Simulation summary

Within PET-MAD (a learned potential), the C atom jumping along Si(0)–Si(III)–O in Si(111)/SiO2 interface model A (entry 55, Si–Si = 2.34 Å, Si–O–Si = 143°) at strain ε = -6.0% is found to have an energy difference for the hop (final minus initial) of 2.92 eV and a migration barrier E_m of 3.75 eV.
a (11-21) grain boundary in Ru with S in hole 1 and S for its roomy atom and S for its tight atom was studied in r2SCAN (VASP, on a learned potential's structure, coarse mesh), where its E_seg per defect equals -2.00 eV and its γ_GB equals -3.58 J m⁻².
a (10-14) grain boundary in Ru with its tight atom taken out, in a 2-fold cell was studied in PET-MAD (a learned potential), where its E_seg per defect equals -1.28 eV, its γ_GB equals 1.82 J m⁻² and its excess free volume equals 0.282 Å.
an oxygen adlayer on a V(110) slab at -4.9% strain with the second metal layer replaced by Fe was studied in PET-MAD (a learned potential), where its E_ads(O) at 1/4 ML equals -5.87 eV, its oxygen adsorption energy for the coverage step from 1/4 to 1/2 ML equals -5.20 eV, its O adsorption energy (θ = 1/2 → 1 ML) equals -4.18 eV and its ν(O–surface) at 1/4 ML coverage equals 568 cm^-1.
Within r2SCAN (our DFT code, on a learned potential's structure), the Ir Σ3(112) grain boundary is found to have a RA product of 0.5835 fΩ m².
oxygen on a monolayer of Cu on Ru(0001) was studied in the mean of r2SCAN and BEEF-vdW, where its E_ads(O) at 1/4 ML equals -1.93 eV, its oxygen adsorption energy for the coverage step from 1/4 to 1/2 ML equals -0.832 eV, its O adsorption energy (θ = 1/2 → 1 ML) equals 0.621 eV, its work function shift at 1/4 ML coverage equals 0.89 eV, its ν(O–surface) at 1/4 ML coverage equals 409 cm^-1 and its surface–subsurface layer swap energy with adsorbed O equals 0.17 eV/atom.
Within the mean of r2SCAN and BEEF-vdW, an O adlayer on a monolayer Ir film atop Pt on Pd(111) under an imposed strain of +4% is found to have an E_ads(O) at 1/4 ML of -2.56 eV, an oxygen adsorption energy for the coverage step from 1/4 to 1/2 ML of -1.73 eV, an O adsorption energy (θ = 1/2 → 1 ML) of -1.30 eV, a work function shift at 1/4 ML coverage of -0.05 eV, a ν(O–surface) at 1/4 ML coverage of 379 cm^-1 and a surface–subsurface layer swap energy with adsorbed O of 0.21 eV/atom.
Within r2SCAN (VASP, on a learned potential's structure), the carbon jump from one O-site NH to another via Si⁴⁺, around site 4 (Si-O-Si bond angles 126° and 162°) in model A of the Si(001)/SiO2 interface strained by -3.0% is found to have an energy difference for the hop (final minus initial) of 1.97 eV and a migration barrier E_m of 3.64 eV.